First-principles data

| crystal | space group | system | method | remark | volume per atom [Å³/atom] |
|---|---|---|---|---|---|
| ZrTaTi2Si4 | Pmmm | - | GGA-PBEsol | - | 15.3 |
| Ge2Sn3C3 | Pm, No. 6 | under uniaxial strain of -0.75% in the [100] direction | GGA-PBEsol | - | 17.6 |
| magnesium tin phosphide MgSn2P2 | R-3m, No. 166 | - | OFR2 | - | 21.8 |
| aluminum niobium carbide Al2Nb2C3 | C2/m, No. 12 | - | r2SCAN meta-GGA | - | 11.7 |
| Ga4B3N7 | R3m, No. 160 | - | GGA-PBEsol | - | 9.0 |
| Ca2Fe2Cu intermetallic | Immm, No. 71 | - | GGA-PBEsol | not the ground state | 19.1 |
| GaAlBi2 intermetallic | Pmm2, No. 25 | ε_biax = +3% in the (001) plane | BEEF-vdW | - | 35.3 |
| Cs4Pd2Te3Se | Pm, No. 6 | - | r2SCAN+rVV10 | - | 35.8 |
| W2Co intermetallic | Cmcm, No. 63 | - | HSE06 hybrid DFT | - | 13.9 |
| MgTaRh2 | P4/mmm | - | HISS+SOC | - | 15.8 |
| Li2LaRh intermetallic | Cmcm, No. 63 | - | GGA-PBEsol | - | 20.6 |
| SrCuO6I | P312, No. 149 | - | r2SCAN meta-GGA | - | 13.7 |
| MgZnSSe | Pm, No. 6 | ε_biax = +1.6% in the (001) plane | r2SCAN meta-GGA | - | 23.1 |
| tantalum tungsten molybdenum sulfide TaWMo2S8 | Cm, No. 8 | ε_biax = -1.2% in the (100) plane | rev-vdW-DF2 | - | 17.8 |
| Fe3CoPdNi intermetallic | P3m1, No. 156 | - | PET-OMat-S (machine-learned potential) | - | 12.2 |
| SrAs2Se3S | P1, No. 1 | 41% unlike-species pairs, P1 ordering | r2SCAN meta-GGA | - | 29.1 |
| MnNi2 intermetallic | Immm, No. 71 | - | SevenNet-l3i5 (machine-learned potential) | not the ground state | 11.1 |
| InAg2Sn4 intermetallic | C2/m, No. 12 | - | rev-vdW-DF2 | - | 26.6 |
| Nb4CoPtAl6 | P-3m1 | -0.8% biaxial strain in the (0001) plane | r2SCAN meta-GGA | - | 15.0 |
| zirconium palladium silicide Zr3PdSi3 | C2/m, No. 12 | ε_biax = +1.5% in the (001) plane | r2SCAN meta-GGA | - | 17.6 |
| Sc5OsPd4 intermetallic | P4/mmm, No. 123 | - | HISS | - | 17.7 |
| scandium zirconium tin oxide Sc6ZrSnO2 | Cm, No. 8 | - | MS0 | - | 18.9 |
| Re3Pt12Co intermetallic | P4/mmm, No. 123 | - | PET-OMat-S (machine-learned potential) | - | 15.3 |
| WPd9Au2 | I4/mmm | - | r2SCAN meta-GGA | - | 15.4 |